Q: What does SevenNet-0+D3(BJ) (machine-learned potential) give for TeP2O6F2 (P-3) (+1% biaxial strain in the (0001) plane)?
A: The lowest zone-centre optic mode frequency (negative when imaginary) is -68.03 cm-1.

Q: What does rev-vdW-DF2 give for GaPSiSe (P3m1, no. 156)?
A: The formation energy is -0.31 eV/atom.